Computed values

1. monoclinic CsRbHgCl4 (space group P21/m, monoclinic): r2SCAN+SOC VB spin splitting 0.00 meV, coefficient α of the SOC-induced valence-band spin splitting 0.00 eV Å, spin splitting ΔCB 0.00 meV, conduction-band spin-splitting coefficient α 0.00 eV Å